Calculated properties

With HSE06, we obtain for a substitutional Ni dopant (Ni$_\text{C}$) in cubic diamond (carbon) (spin magnetic moments of 3 and 2 μB in charge states -1 and -2, respectively) (remark: from an extrapolated curve; such barriers missed their lab check, and real ones can be far lower) a classical barrier to electron trapping by the defect in charge state -1, from configuration-coordinate curves of 0.28 eV.

With LC-ωPBE-D3(BJ)/SMD//B3LYP-D4 with no outer waters, we obtain for the aqueous conversion of [Co(C4H13N3)(H2O)3]²⁺ (octahedral, quartet, ligand bound by 3 amine N) to [Co(C4H13N3)(H2O)2]²⁺ (trigonal bipyramidal, quartet, ligand bound by 3 amine N) (balanced by liquid water; ligand, in any protonation state: diethylenetriamine) (remark: not checked against measurements) a standard ΔG at 25 °C of -1.8 kJ mol⁻¹.

With PBE0-D3(BJ)//ωB97X-D3(BJ), we obtain for the gas-phase dissociative electron attachment e⁻ + GaMe(SiMe3) → GaMe + SiMe3⁻ (remark: not checked against measurements) a 0 K thermochemical limit for the reaction of 0.57 eV.

With r²SCAN on r²SCAN+rVV10 geometries, we obtain for a freestanding (-111)-oriented monoclinic HfO$_{2}$ (P21/c) thin film with a thickness of 3 cation layers (unpassivated) (remark: not checked against measurements) a surface energy σ (mean of both faces) of 1.26 J/m2, an E − E(bulk monoclinic P21/c) of 573.1 meV per cation and a magnitude of the vacuum-level offset between the two faces of 0.00 eV.

Calculations on Sb on Al's site in zinc-blende AlP in F-43m with HSE06 yield a nearest-neighbour Sb–P distance, charge state +2 of 2.48 angstrom, a magnitude of the Sb displacement from its lattice site for defect charge +2 of 0.04 angstrom, a nearest-neighbour Sb–P distance, charge state +1 of 2.54 angstrom, a magnitude of the Sb displacement from its lattice site for defect charge +1 of 0.09 angstrom, a nearest-neighbour Sb–P distance, charge state 0 of 2.56 angstrom and a magnitude of the Sb displacement from its lattice site for defect charge 0 of 0.49 angstrom.

With r²SCAN, we obtain for hydrogen interstitial in a-In$_{2}$O$_{3}$ (charge +1, hydroxyl O bonded to In at 2.12 and 2.19 Å, next O at 1.83 Å from H) (remark: a learned potential made the glass; this method's wavenumbers just missed their lab check) an O-H stretching frequency in the harmonic approximation of 3264 1/cm, a r(O–H) of 0.988 angstrom and a net Bader charge of H of 0.60 e.

Calculations on a C atom (in a molecule with no bond to the surface; bonded to 3 H and C; C-C 1.53 Å; one of 2 alike) of intact adsorbed Zr(NEtMe)4 on a-SiO$_{2}$ functionalized with OH at 4.1 groups/nm² (surface coverage 0.69 nm⁻²) with HSE06 ΔSCF on r²SCAN+rVV10 geometries (remark: not checked against measurements; one small patch, and a learned potential made the glass; the surface is metastable, as it has a lower form; at best metastable, as a reacted form is lower) yield a core-level C 1s binding-energy shift (relative to C bonded to 3 H and C in gaseous Zr(NEtMe)4) of 0.55 eV.

Calculations on the reaction N-H* + BCl3 → N-BCl2* + HCl (first ligand exchange) on AlN(10-10), with one NH2 on each top Al and one H on each top N (0.93 nm² cell) with transition-state theory on rev-vdW-DF2//r²SCAN+rVV10 (remark: r2SCAN+rVV10 missed its lab check on barriers; a lower path may exist; the products lie above the transition state) yield a log10 of the rate constant (s⁻¹) for reaction from the adsorbed state at 100 °C of 10.9, a log10 of the rate constant (s⁻¹) for reaction from the adsorbed state at 200 °C of 11.2, a log10 of the rate constant (s⁻¹) for reaction from the adsorbed state at 300 °C of 11.5 and a log10 of the rate constant (s⁻¹) for reaction from the adsorbed state at 400 °C of 11.6.

With rev-vdW-DF2//r²SCAN+rVV10, we obtain for bis(ethylcyclopentadienyl)ruthenium adsorbed on a full inhibitor layer of 1,2,4-triazole (bound by triazole → C2H2N3* + ½ H2; 5.6 per nm²), less one molecule per cell, on bare TiN(100) (1.78 nm² cell) (remark: not checked against measurements) an adsorption energy for molecular (undissociated) adsorption, negative if favourable of -0.87 eV.

Calculations on the homogeneous gas-phase silylation step Al(CH$_{3}$)$_{2}$Cl + SiHCl$_{3}$ → Al(SiCl$_{3}$)(CH$_{3}$)$_{2}$ + HCl with transition-state theory with Eckart tunneling on PW6B95-D3(BJ)//ωB97X-D3(BJ) (remark: not checked against measurements) yield a log10 of the bimolecular rate constant in cm³/(molecule·s) at 100 °C (high-pressure limit) of -35.7, a log10 of the bimolecular rate constant in cm³/(molecule·s) at 200 °C (high-pressure limit) of -31.2, a log10 of the bimolecular rate constant in cm³/(molecule·s) at 300 °C (high-pressure limit) of -28.3 and a log10 of the bimolecular rate constant in cm³/(molecule·s) at 400 °C (high-pressure limit) of -26.2.

Calculations on an O atom (bonded to 3 Ga at 1.83 to 1.88 Å) in amorphous InGaO_x (In/Ga = 1/1) (undefected host, quenched structure no. 2) with LAK on r²SCAN geometries (remark: such values missed their lab check; a learned potential made the glass) yield a C_Q (e²qQ/h) of ¹⁷O of 5.54 MHz.

With ωB97X-D3(BJ), we obtain for the reaction of SiCl$_{4}$ with HCOOH to form SiCl$_{3}$OCHO and HCl in the gas phase a Si–Cl bond distance (reacting bond, first reactant) of 2.02 angstrom, a Mayer bond order in reactant 1 of the Si–Cl bond involved in the reaction of 1.25, a q(Si) (Hirshfeld, reactant 1) of 0.34 e, a R_H–O (reacting bond in reactant 2) of 0.97 angstrom and a second-reactant Mayer bond order for the H–O bond that undergoes reaction of 0.95.

With r²SCAN, we obtain for an O atom (bonded to 2 In and 2 Zn; 2.89 Å from the defect) at an O vacancy holding one H (charge -1; as H on metal; the missing O was bonded to 2 In and 2 Zn; nearest metals Zn at 1.8 Å, In at 2.0 Å, In at 2.3 Å, Zn at 2.4 Å and Zn at 3.3 Å) in amorphous InZnO_x (In/Zn = 1/3) (remark: not checked against measurements; a learned potential made the glass; it may ionize in a larger cell; metals trap two of the electrons, and in HSE06 such forms are almost never as stable as charge +1; without the cell's charged background, about 0.2 eV higher per unit of positive charge; with the core hole its sign may differ) an initial-state O 1s core-level binding energy shift relative to the O average in the defect-free film of -0.03 eV and an O 1s binding energy shift without final-state effects, relative to the same atom in the absence of the defect of -0.12 eV.

With ωB97M-V//ωB97X-D3(BJ), we obtain for the gas-phase ion-pair formation e⁻ + Nb(O)Me3 → Nb(O)Me2⁺ + CH3⁻ + e⁻ (remark: not checked against measurements) a 0 K thermochemical limit for the reaction of 10.41 eV.

Calculations on strontium-doped o-HfO$_{2}$ (Pbcn), dopant content 3.12% of cation sites, compensating oxygen-vacancy content 1.56% of oxygen sites (fully relaxed Hf$_{31}$SrO$_{63}$ supercell, one special quasi-random structure) with HSE06 on r²SCAN+rVV10 geometries (remark: not checked against measurements) yield an energy relative to the polar orthorhombic Pca2_1 phase of 18.4 meV per formula unit.

With r²SCAN, we obtain for Ta at an interstitial site (Ta$_\text{i}$) in α-gallium mononitride (ground-state configuration in each charge state) (remark: the same atoms are lower as another defect; not checked against measurements) a ΔV$_{rel}$ (q = +2, E$_{F}$ = E$_{V}$) of 23.5 Å3, a defect relaxation volume in charge state +2 at E$_{F}$ = E$_{CBM}$ of 34.9 Å3, a biaxial strain coefficient of the formation energy ((001) plane, tensile strain positive) in charge state +2, Fermi energy at the valence-band maximum of -462 meV/%, a rate of change of the formation energy with uniaxial-stress tensile strain along [100], q = +2, Fermi energy at the valence band edge, lowest value over orientations of -163 meV/% and a max. dE_f/dε over orientations (uniaxial stress ∥ [100], tensile ε > 0, q = +2, E$_{F}$ = E$_{VBM}$) of -152 meV/%.

Calculations on the gas-phase dissociative ionization e⁻ + BEtCl2 → BCl2 + C2H5⁺ + 2 e⁻ with B2GP-PLYP-D3(BJ)//ωB97X-D3(BJ) (remark: not checked against measurements) yield a 0 K thermochemical limit for the reaction of 12.40 eV.

Calculations on gaseous Zr(SiCl3)Cl3 with ωB97X-D3(BJ) yield an electric dipole magnitude of 1.26 D.

Calculations on gaseous IrF6 (name: iridium hexafluoride) with binary-encounter-Bethe (BEB) theory on Hartree-Fock orbitals with an ωB97M-V threshold (remark: not checked against measurements; its ionization threshold is unsure; Hartree-Fock's electronic state may differ from DFT's) yield an ionization rate constant K$_{iz}$ for Maxwellian electrons at T$_{e}$ = 2 eV of 1.9e-17 m³/s, an ionization rate constant K$_{iz}$ for Maxwellian electrons at T$_{e}$ = 3 eV of 3e-16 m³/s, an ionization rate constant K$_{iz}$ for Maxwellian electrons at T$_{e}$ = 5 eV of 3.6e-15 m³/s and an ionization rate constant K$_{iz}$ for Maxwellian electrons at T$_{e}$ = 10 eV of 3.2e-14 m³/s.

With RPBE//r²SCAN+rVV10, we obtain for the reaction 1/2 O2(g) → O(surface) on initially unpassivated rhodium (100) surface with oxygen adsorbed to an areal density of 10.5 atoms/nm² (1.15 nm² supercell) (remark: r2SCAN+rVV10 missed its lab check; a rebuilt layer, which a real surface needn't reach) an avg. reaction energy, zero to current coverage of -1.33 eV and a mean ΔE$_{rxn}$ from 7.0 nm⁻² up to this coverage of -0.82 eV.

Calculations on the reaction MoOCl4 → MoOCl3* + Cl* on hydroxylated m-ZrO$_{2}$(-111) slab carrying 4.5 bridging OH per nm² (surface cell area 1.33 nm²) with HSE06-D3(BJ)//r²SCAN+rVV10 (remark: r2SCAN+rVV10 missed its lab check on barriers) yield a transition-state level, with the zero of energy at the separated reactants of -1.80 eV.

Calculations on the SiCl$_{3}$OCH(CH$_{2}$N(CH$_{3}$)$_{2}$)(CH$_{3}$) surface species on (100)-oriented, Ni-terminated delta-Ni$_{2}$Si (axes chosen so that b < a < c) with r²SCAN+rVV10//rev-vdW-DF2 (remark: the same calculation in rev-vdW-DF2 missed its lab check on binding energies) yield a harmonic Gibbs free energy of adsorption at 10 Pa and 200 °C of -0.50 eV, a harmonic Gibbs free energy of adsorption at 10 Pa and 300 °C of -0.21 eV and a harmonic Gibbs free energy of adsorption at 10 Pa and 400 °C of 0.09 eV.

Calculations on the gas-phase reaction Ge(OiPr)2 → GeH(OiPr) + Me2CO with PBE0-D3(BJ) (remark: not checked against measurements; the saddle lies below the separated products) yield a single-step enthalpy barrier at 298 K of 120.2 kJ mol⁻¹ and a Δ‡S (one step, 298 K, 1 bar) of -6 J/(mol K).

Calculations on a native Al interstitial (Al$_\text{i}$) in Ni$_{5}$Al$_{3}$ in Cmmm (a < b setting) with r²SCAN + transition-state theory with r²SCAN vibrations (remark: this method missed its lab check on diffusion in compounds; its lowest form is Al on Ni's site plus Ni interstitial; a lower path may exist) yield a log10 of the defect diffusion coefficient along the c axis in cm²/s at 300 °C of -14.9.

Calculations on the step along [001] on the (110) surface of Ta in Im-3m (unreconstructed, one layer high, from the vicinal (320) surface with terraces 11.6 Å wide) with r²SCAN+rVV10 on rescaled PBEsol geometries (remark: this method missed its lab check) yield a step energy per repeat unit along the edge of 459 meV and a step formation energy β per unit length of 139.1 meV/Å.

Calculations on an O atom (bonded to 1 In and 3 Zn; 3.30 Å from the defect) at interstitial H (charge -1; as a hydroxyl; nearest metals Ga at 2.4 Å, Zn at 2.6 Å, In at 2.8 Å, Ga at 3.1 Å and Zn at 3.3 Å) in amorphous InGaZnO$_{4}$ with LAK on r²SCAN geometries (remark: such values missed their lab check; a learned potential made the glass; metals trap two of the electrons, and in HSE06 such forms are almost never as stable as charge +1; includes a lasting rearrangement of the glass) yield a C_Q (e²qQ/h) of ¹⁷O of -1.60 MHz.

Calculations on the etch step *NbO + *Cl → NbOCl(g) (the Nb is an adatom, and takes Cl from the terrace) on (110) surface of niobium carrying 3.3 Cl per nm² on the terrace (1.23 nm² supercell) with r²SCAN+rVV10 yield a Nb-Cl separation at the saddle point (bond formed in the reaction) of 3.25 angstrom, a Nb–Cl separation at the saddle point (shortest of 3 bonds broken in the reaction) of 2.55 angstrom, a Nb–Cl separation at the saddle point (longest of 3 bonds broken in the reaction) of 3.47 angstrom and a minimum possible magnitude of the TS imaginary frequency of 97 1/cm.

With optB88-vdW//rev-vdW-DF2, we obtain for the reaction Ru(CH3C(O)CHC(CH2)O)* → Ru* + CH3C(O)CHC(CH2)O* on Ru(0001) (remark: this method puts whole depositions too far uphill) a Δ$_{r}$E for separately adsorbed species of 0.04 eV.

Calculations on interstitial H near the a-Al$_{2}$O$_{3}$/a-InGa$_{3}$Zn$_{2}$O$_{8}$ interface (depth of 1.9 Å in amorphous Al$_{2}$O$_{3}$ from interface 1, 1 O neighbor(s) in charge state +1, 1 Ga neighbor(s) in charge state -1) with r²SCAN (remark: one site in one model; one charge is only metastable; the H stays a proton, with its electrons on the stack's own atoms; the same calculation in HSE06 missed its lab check) yield an E(+1/0) − E$_{V}$, with E$_{V}$ of amorphous InGa$_{3}$Zn$_{2}$O$_{8}$ of 2.91 eV.

Calculations on an isolated neutral K–Lu atom pair (lowest-energy electronic solution found, vs. two non-interacting atoms) with scalar-relativistic Hartree-Fock (remark: not checked against measurements) yield a pair potential V(r) at r = 1.3 Å of 50.03 eV, a pair potential V(r) at r = 1.4 Å of 36.11 eV, a pair potential V(r) at r = 1.5 Å of 26.38 eV, a pair potential V(r) at r = 1.6 Å of 19.47 eV, a pair potential V(r) at r = 1.8 Å of 10.84 eV and a pair potential V(r) at r = 2 Å of 6.324 eV.

Calculations on Al substituting for Co at the coincidence interface of Si-terminated CoSi2(111) with β-Si3N4(0001) (one impurity atom per 0.49 nm², near-coincidence match of 4:1 surface cells, in-plane rotation 0°, misfit accommodated by straining Si$_{3}$N$_{4}$ -1.2% and -1.2%) with r²SCAN (remark: not checked against measurements; an idealized interface, with no sites tried inside the Si3N4; the fracture surfaces are metastable) yield a free-surface segregation energy (substitutional, bulk CoSi$_{2}$ reference, solute on the CoSi$_{2}$ fracture face, negative = binding) of -1.61 eV.

With detailed balance with unit sticking on optB88-vdW//rev-vdW-DF2, we obtain for AlH$_{2}$(N(CH$_{3}$)$_{2}$) adsorbed on Al/Co-terminated CoAl(110) (remark: the same calculation in rev-vdW-DF2 missed its lab check on binding energies) a log10 of the desorption rate constant in s⁻¹ at 200 °C of -19.2, a log10 of the desorption rate constant in s⁻¹ at 300 °C of -13.1 and a log10 of the desorption rate constant in s⁻¹ at 400 °C of -8.8.